First-principles data

| Crystal | Space group | Case | experimental value | Theory | Remark | Net moment [μB/atom] |
|---|---|---|---|---|---|---|
| ε-FeSi (001) surface | - | 6.6 Å slab | - | r2SCAN | - | 0.84 |
| NbV₃Se₈ | C2/m | - | - | HSE06 | - | 0.35 |
| TiNbO4 | - | (100) film, about 10 Å thick ({110} on the underlying tetragonal axes), with S for the outermost O | - | revPBE+U | - | 0.12 |
| MnRh₂O₄ | Fd3̄m | - | - | HSEsol | not the ground state | 0.71 |
| NaFeAs | - | (100) film, film thickness ~8 Å, plane indexed on the ordered lattice, Ga replacing the outermost As atoms | - | PBE | - | 0.71 |
| VSnO₄ | Cmmm | - | - | r2SCAN+rVV10 | - | 0.17 |
| MnFe2 | Fmmm | (001) surface, 17.8 Å film | - | PBE | - | 1.74 |
| Cs₄MnCoS₄ | I222 | - | - | PBEsol+U | - | 0.80 |
| CoNi (112̄0) surface | P6̄m2 | 6.1 Å slab | - | PBEsol | - | 1.27 |
| α-Fe2O3 | R-3c | - | saturation moment per atom 0.002 μB (α (hematite), in a saturating field, along perpendicular to [111], weak ferromagnetic moment of canted antiferromagnet) | LDA | doubtful: the cells may be in different spin or electronic states, so their differences needn't come from the stated change | 1.34 |
| PdNi | P3̄m1 | - | - | PBEsol | - | 0.49 |
| corundum-type V₂O₃ (0001) surface | - | 9.6 Å slab | - | RPBE | - | 0.62 |